Task: estimate the PBEsol+DMFT result for Fe₇Co (space group #225).
Answer: calculated band gap 0.00 eV

Q: What does GGA-PBEsol give for CoBa₂PO₆ (space group #225) (AFM, alternating (001) planes)?
A: The calculated band gap is 0.17 eV.

Q: What does r2SCAN+D3(BJ) give for C5H5NO3 (space group Pnma) (at 4 GPa)?
A: The calculated band gap is 3.79 eV.

Task: estimate the GGA-PBEsol result for MgAg₂SiO₄ (space group #82) (at 8 GPa).
Answer: calculated band gap 0.62 eV

Task: estimate the HSE result for NiAs-type VS (space group #194) (at 2.5 GPa).
Answer: calculated band gap 0.00 eV

Q: What does GGA-PBEsol give for SnFe₃ (space group #194) (biaxially strained by -0.5% in the (101̄0) plane)?
A: The calculated band gap is 0.00 eV.

Q: What does HSE give for coesite (SiO₂) (space group #15) (under uniaxial strain of -0.8% in the [001] direction) (remark: doubtful: a label or description may not fit the structure that was computed)?
A: The calculated band gap is 7.71 eV.
Experiment gives unstrained SiO2 (quartz, P3121) a band gap of 9.0 eV (approximate).

Q: What does r2SCAN+rVV10 give for Al₃Cu₄PtAg₂ (space group #156)?
A: The calculated band gap is 0.00 eV.